Simulation summary

With optB88-vdW, we obtain for rhombohedral MnNiTi₂O₆ in No. 146 (remark: not the ground state; doubtful: it includes the strain energy of another functional's geometry) a ΔE_mix vs. R3c MnTiO₃ and R3c NiTiO₃ of 10.29 meV atom⁻¹.